DFT results

Q: What does LAK on r2SCAN geometries give for an In atom (neighbours O at 2.07, 2.16, 2.20 and 2.59 Å; nearest metal Zn at 3.30 Å; 2.13 Å from the defect) with the most spin in its sphere at an O vacancy holding two H (charge +1; as H2; the missing O was bonded to 1 In, 1 Ga and 1 Zn; nearest metals In at 2.1 Å, Zn at 2.4 Å, Zn at 2.9 Å, Ga at 3.0 Å and Ga at 3.2 Å) in amorphous InGaZnO4 (cooled at 3 K/ps) (remark: a learned potential made the glass; it may ionize in a larger cell; this form is never the stable one in HSE06)?
A: The l = 0 component of the spin population in the atom's PAW augmentation sphere is 0.214 electrons, the p-orbital spin population in the atom's PAW sphere is 0.082 electrons and the d-projected spin population within the atomic PAW sphere is 0.003 electrons.